Simulation summary

At the PBEsol+DMFT level, HfNi4Ga3 in P4/mmm shows a max. long-lived d moment (PM state) of 0.045 Bohr magnetons, a largest instantaneous d-electron local moment of 0.994 Bohr magnetons and a mass enhancement m*/m of 1.210. According to PBEsol+DMFT, a (110)-oriented surface of FeCo4 in I4/m, no. 87 (8.8-Å-thick slab) has a max. long-lived d moment (PM state) of 1.931 Bohr magnetons and a largest instantaneous d-electron local moment of 2.422 Bohr magnetons. At the PBEsol+DMFT level, CoNiZnGe in F-43m, no. 216 shows a max. long-lived d moment (PM state) of 0.382 Bohr magnetons, a largest instantaneous d-electron local moment of 1.376 Bohr magnetons and a mass enhancement m*/m of 1.543. According to PBEsol+DMFT, Ti2PtSiGe in Pmc21 has a max. long-lived d moment (PM state) of 0.188 Bohr magnetons, a largest instantaneous d-electron local moment of 1.659 Bohr magnetons and a mass enhancement m*/m of 1.213.